Simulation summary

hybrid DFT (HSE06) run on LuZnGa₅ (space group P4/mmm) finished: volume = 18.8 Å^3/atom
hybrid DFT (HSE06) run on Cd₂Fe₃Si (space group R3̄m), ε_biax = +2.4% in the (0001) plane finished: frequency of the lowest Γ-point optical mode (negative values denote imaginary frequencies) = 96.57 cm⁻¹
DFT (r2SCAN) run on Ta₂CoAl₃ (space group R3̄m), uniaxial strain ∥ [112̄0]: +1% finished: frequency of the lowest Γ-point optical mode (negative values denote imaginary frequencies) = 109.2 cm⁻¹
DFT-PBEsol run on Au₂InSn₇ (space group P1) finished: DOS within ~0.4 eV of E_F = 0.404 states/eV per atom, G_VRH = 17.88 GPa, VRH Young's modulus = 48.92 GPa, highest Γ-point phonon frequency of the simulation cell = 141.0 cm⁻¹, Poisson's ratio from the Hill-averaged bulk and shear moduli = 0.368, polycrystalline longitudinal sound velocity = 3.085 km s⁻¹
EAM (force field) run on TaNi₂Al (space group Fm3̄m), (001)-plane biaxial strain: +1%, cell clamped out of plane finished: strain energy = 2.132 meV atom⁻¹, average in-plane stress (σ_xx + σ_yy)/2 (tensile > 0) = 2.429 GPa
DFT (r2SCAN) run on NiRhSi₄ (space group P4/mmm) finished: bulk modulus = 172 GPa
DFT-PBEsol run on Sc₂AlN₃ (space group Immm), uniaxial strain ∥ [001]: -1.5% finished: frequency of the lowest Γ-point optical mode (negative values denote imaginary frequencies) = 83.78 cm⁻¹
DFT-PBEsol run on ε-Au₃In, ε_biax = -0.75% in the (001) plane (remark: without LO-TO splitting) finished: highest Γ-point phonon frequency = 163 cm⁻¹